In₂Ni₄Co₂BC (I4/mmm), on the lattice of Ir2Ni4In2BC | SOGGA11 | net spin moment: 0.19 μB/atom
wolframite-type MoNiO₄ (P2/c) | PBEsol+SOC (remark: not the ground state) | net spin moment: 0.33 μB/atom
GaIn₂PSb₂ (P4̄m2) | B3PW91 | computed smallest valence-to-conduction band gap at the same k-point: 0.651 eV
Ga₂Sr₃O₆ (I4/mmm) | SevenNet-0 (machine-learned potential) | K0: 113 GPa
SnTlCsF₆ (P312) | r2SCAN (remark: doubtful) | directionally averaged hole effective mass (harmonic mean): 5.357 m_0
RhBa₂ (P3̄m1) | HSE06 | computed energy gap: 0.00 eV
Ca2AuSb (Fm-3m) | PBEsol | lowest optical phonon frequency at Γ (imaginary shown as negative): 39.32 cm⁻¹
Ti2TaSn (Cmcm) | PBEsol | lowest optical phonon frequency at Γ (imaginary shown as negative): 95.14 cm⁻¹ | dimensionless electron–phonon coupling λel-ph: 0.483 | 300 K electron mean free path: 2.671 nm
Lu₂N (R3̄m) | HSE06 | heat of formation: -1.16 eV/atom
Pb₂Ge₃C (Imm2) | MS-PBEl | mean density of states in a window of roughly ±0.2 eV centred on EF: 0.348 states/eV per atom
Pt₂Nb (Immm), +1.6% biaxial strain in the (001) plane, other dimensions held | PET-MAD-S 1.6 (machine-learned potential) | ΔE vs. the undeformed cell: 11.74 meV/atom | mean in-plane stress (negative in compression): 7.105 GPa
SrZrBi2O8 (C2/m) | PBE0+SOC | computed smallest valence-to-conduction band gap at the same k-point: 2.479 eV
Nb2NiSi2 (Immm) | MS-PBEl | heat of formation: -0.70 eV/atom
WHfS₂Te₂ (P6̄m2) | rVV10 | K0: 44 GPa
LaTi2TaO8 (I-4m2) | DD-r2SCANH | computed smallest valence-to-conduction band gap at the same k-point: 4.861 eV
A15 SnNb₃ (Pm3̄n), -1.6% uniaxial strain along [001] | r2SCAN+D3(BJ)-ATM | mean density of states in a window of roughly ±0.2 eV centred on EF: 1.219 states/eV per atom | ΔE vs. the undeformed cell: 0.658 meV/atom | applied uniaxial stress (σ > 0 for tension): -2.065 GPa
Zn₃CdSe₂STe (Cm) | HSE06 | effective mass of electrons: 0.14 m_0
PdYP (P6₃/mmc), +2% biaxial strain in the (0001) plane | HSE06 | ΔE vs. the undeformed cell: 14.13 meV/atom | mean in-plane stress (negative in compression): 5.832 GPa
AlGa₂PAs₂ (Cm) | MS-PBEl (remark: doubtful: it includes the strain energy of another functional's geometry) | heat of formation: -0.44 eV/atom
GaIr₂TiLa (I4̄m2) | HSE06 | computed energy gap: 0.00 eV
CdB₂GeO₆ (R3̄) | PBEsol | heat of formation: -2.03 eV/atom
LiGeNO (Pmmn) | r2SCAN+D3(BJ) | average high-frequency dielectric constant: 4.731 | mean long-wavelength refractive index: 2.175
PdRaBr₆ (R3̄m) | HSE06 (remark: without LO-TO splitting) | highest phonon wavenumber at q = 0 (without LO–TO splitting): 248 cm⁻¹
AgCa₂ (I4/mcm) | LDA | mean density of states in a window of roughly ±0.4 eV centred on EF: 0.793 states/eV per atom